Computed values

Calculations on a surface Rh atom (bonded to 9 Rh, and to Br of the adsorbate; level with the adsorbate-free surface's top heavy atom; one of 4 alike) beside intact adsorbed TiBr4 on adsorbate-free Rh(111) (adsorption density 1.01 nm⁻²) with r2SCAN+rVV10 (remark: partly dissociated, with a bond stretched by over 18%) yield a shortest Rh–Rh bond length of 2.64 Å, a longest Rh–Rh bond of 2.73 Å and a Rh–Br bond length to the adsorbate of 2.64 Å.